Simulation summary

[r2SCAN on HSE06 geometries] wurtzite GaN, complex of an As-for-N substitution and a Fe-for-Ga substitution, charge -1, spin 2, about C1 symmetry, nucleus: Ga with 4 N at 1.90 to 1.96 Å, 3.23 Å from the atom with the most spin (remark: the isotropic part lacks core polarization; in a test radical the isotropic part was over 25% off the all-electron value): isotropic ⁶⁹Ga hyperfine coupling a = 13.4 MHz, axial ⁶⁹Ga hyperfine coupling b (A∥ = a + 2b) = 0.84 MHz